When F6LaSc (P-3m1, trigonal) is calculated with WC, the calculated smallest valence-to-conduction band gap at the same k-point is 5.393 eV. We ran DFT (PBE) on FeMn2 (P-3m1, trigonal) (remark: doubtful) and found that its DOS within ~0.2 eV of EF is 1.788 states/eV per atom, its mean carrier speed at the Fermi energy is 2.801 10⁵ m/s, its isotropic shear modulus μ (Hill approximation) is 138.0 GPa, its Young's modulus (Voigt–Reuss–Hill average) is 356.1 GPa, its elastic stiffness coefficient c11 is 498.8 GPa and its elastic stiffness coefficient c12 is 197.7 GPa. When BiFe2O6Ru (R3, rhombohedral) is calculated with DFT (r2SCAN), the calculated Eg is 0.00 eV. We ran PBE+U on cubic quadruple perovskite Mn7NdO12 and found that its formation energy per atom is -2.24 eV/atom.